First-principles data

InGaSSe (P3m1), sheet, 1 layer | DFT (LDA) | direction-averaged hole mass m_h (harmonic mean) 0.273 m0
lead tin selenide (Pb₂SnSe₃) (P3̄m1, trigonal), neutral Liᵢ center, relative to the pure elements, supercell of 24 atoms | DFT-PBEsol | formation energy E_f -0.2 eV
indium aluminum nitride (In₂AlN₃) (P3m1, trigonal), neutral V_In center (site 3 of 4), relative to the pure elements, supercell of 36 atoms | DFT-PBEsol | formation energy E_f 6.5 eV
ordered Ga₀.₅Al₀.₅Sb (R3m, rhombohedral), neutral Ga_Al center, 28-atom simulation cell | DFT-PBE | mean outward relaxation of the nearest neighbours around the defect -0.004 Å | largest host-atom relaxation distance 0.004 Å